DFT results

CHf$_3$NP in P$\bar{3}$m1, no. 164 by r²SCAN → ρλ figure of merit along the worst transport axis 86.6 ×10⁻¹⁶ Ω m²